Computed values

According to PBEsol, Ru: the Ru(0001) surface with 2 Cl and 1 Cu added, and 1 Ru removed, structure 14f421 has an E_rel (start = 0) of -0.33 eV. According to PBEsol, Si: the Si(001) surface with 1 N, 2 O and 2 H added, structure bc906b has an E_rel (start = 0) of -3.49 eV. At the DFT-HSE06 level, monoclinic MgZrSb₂O₈ [P2] shows a theoretical E_gap of 4.7 eV. At the HSE06+D3 level, Bi2CdO4 [R-3m] shows a theoretical Eg (direct) of 3.55 eV, a calculated density of 8.07 g/cm³ and an energy relative to the most stable decomposition products of 175 meV per atom. According to DFT-PBE, hexagonal LaNiAs (101̄2) [P6̄m2] (treated as non-magnetic) has a γ_surf of 1.2 J m⁻². According to optB86b-vdW, orthorhombic TlSbF₈ [Cmmm] has a calculated density of 5.37 g/cm³ and an energy relative to the most stable decomposition products of 7 meV per atom. According to r²SCAN+rVV10, orthorhombic AlVO₄ [Cmcm] has a total magnetic moment per atom of 0.0 μB per atom. According to HSE06+D3, cubic IrSeI [F4̄3m] has a formation energy of -0.3 eV/atom. At the DFT-PBEsol level, triclinic GaAlSiO₅ [P1̄] shows a volume of 10 A^3/atom. At the DFT-PBE level, the HO–Si(NH)–NH–Si–SH dimer under +1.5% strain shows an energy cost of strain and steric crowding of 0.64 eV per dimer. According to DFT-HSE06, tetragonal CuAlSnTe₄ [I4̄] has a theoretical Eg (direct) of 1.07 eV. At the DFT-r2SCAN level, orthorhombic Ni₃Sb shows a formation energy of -0.1 eV/atom. Experiment gives Ni3Sb (Pmmn) a formation enthalpy of -0.195 eV/atom (δ).